Computed values

At the rVV10 level, C6H6IP (space group P21/m) (-1.6% uniaxial strain along [010]) shows a computed bandgap of 2.40 eV.